Crystal	Case	Method	Remark	Result
clean (111) surface of copper	reaction [CH2O3S]H* + RuO4 → [CH2O3S]ORuO2(OH)* at a full inhibitor layer of methanesulfonic acid (bound by MeSO3H → CH3SO3* + ½ H2; 5.4 per nm²), 1.48 nm² slab cell, gas phase at 10 Pa	transition-state theory on rev-vdW-DF2//r2SCAN+rVV10	not checked against measurements; an unconfirmed saddle; the reference layer relaxed to a lower form; with estimated vibrations	base-10 logarithm of the reverse rate coefficient in s⁻¹ at 250 °C -4.1; log10 of the fraction of impinging molecules that react at 250 °C -13.0
clean (110) surface of molybdenum	reaction MoOCl4 → MoOCl3* + Cl* at a full inhibitor layer of butanethiol (bound by BuSH → C4H9S* + ½ H2; 5.9 per nm²), less one molecule per cell,, 1.54 nm² slab cell, gas phase at 10 Pa	transition-state theory on optB88-vdW//r2SCAN+rVV10	not checked against measurements; an unconfirmed saddle; the inhibitors move aside, over an unknown barrier; with estimated vibrations	base-10 logarithm of the reverse rate coefficient in s⁻¹ at 400 °C 12.2
pristine (100) surface of TiN	reaction MoF6 → MoF5* + F* at a full inhibitor layer of pyridine (bound by pyridine → C5H4N* + ½ H2; 4.5 per nm²), 1.78 nm² slab cell, gas phase at 10 Pa	transition-state theory on rev-vdW-DF2//r2SCAN+rVV10	not checked against measurements; each molecule is taken to wait as the bound ion; from a constrained structure, not a true saddle; the top may be a constrained point on the way into the layer; with estimated vibrations	base-10 logarithm of the reverse rate coefficient in s⁻¹ at 400 °C 7.3
clean (110) surface of tungsten	reaction Hf(NMe2)4 → C8H23HfN4* + H* (by C-H scission; Hf(NMe2)4 = tetrakis(dimethylamido)hafnium) at a full inhibitor layer of butanal (bound by butanal → C4H7O* + ½ H2; 4.0 per nm²), 1.48 nm² slab cell, gas phase at 10 Pa	transition-state theory on rev-vdW-DF2//r2SCAN+rVV10	not checked against measurements; a product has no bond to the surface, and might desorb; an unconfirmed saddle; with estimated vibrations	base-10 logarithm of the reverse rate coefficient in s⁻¹ at 250 °C 5.2
bare Ru(0001)	reaction Ru(EtCp)2 → C14H17Ru* + H* (by C-H scission; Ru(EtCp)2 = bis(ethylcyclopentadienyl)ruthenium), 1.01 nm² cell, gas at 10 Pa	transition-state theory on r2SCAN+rVV10	this method missed its lab check on sticking probabilities; a higher saddle may lie on the way; crowded by its periodic images	base-10 logarithm of the reverse rate coefficient in s⁻¹ at 250 °C 7.6; log10 of the fraction of impinging molecules that react at 250 °C 0.0
β-Si3N4(0001) with surface group densities of 6.0 nm⁻² (OH) and 6.0 nm⁻² (NH)	reaction O-H* + Hf(NO3)4 → O-Hf(NO3)3* + HNO3, 1.50 nm² slab cell, gas phase at 10 Pa	transition-state theory on ωB97M-V//r2SCAN+rVV10	r2SCAN+rVV10 missed its lab check on sticking probabilities; the slab has a lower form	base-10 logarithm of the reverse rate coefficient in s⁻¹ at 250 °C 12.6; log10 of the fraction of impinging molecules that react at 250 °C -0.5
OH-terminated amorphous HfO2 (6.7 OH nm⁻²)	reaction toluidine → toluidine* (which only swaps a proton with the surface; toluidine = p-toluidine), 1.19 nm² slab cell, gas phase at 10 Pa	transition-state theory on rev-vdW-DF2//r2SCAN+rVV10	this method missed its lab check on sticking probabilities; one patch of a glass that a learned potential made; other bonds change too; the step only swaps a proton, and leaves the molecule whole	base-10 logarithm of the reverse rate coefficient in s⁻¹ at 250 °C 2.1
amorphous Al2O3 with 7.2 OH per nm²	reaction OH* + PhCOOH → C7H5O2* + H2O (PhCOOH = benzoic acid), 1.11 nm² cell, gas at 10 Pa	transition-state theory on r2SCAN+rVV10	this method missed its lab check on sticking probabilities; a lower path may exist; an unconfirmed saddle; one patch of a glass that a learned potential made; the slab has a lower form; with estimated vibrations	base-10 logarithm of the reverse rate coefficient in s⁻¹ at 250 °C 11.8; log10 of the fraction of impinging molecules that react at 250 °C 0.0